Calculated properties

crystal & symmetry & system & functional & largest screened d-shell local moment in the paramagnetic phase [μB] & maximum short-time (τ = 0) d-shell moment [μB] & quasiparticle mass enhancement \\
\hline
FeB2 & - & slab model of the (10-10) surface, approximately 10 Å thick, with Ru on the outermost Fe sites & PBEsol+DMFT & 0.227 & 1.702 & 1.274 \\
MnFe2Ni & P4mm & - & PBEsol+DMFT & 1.381 & 2.300 & 2.518 \\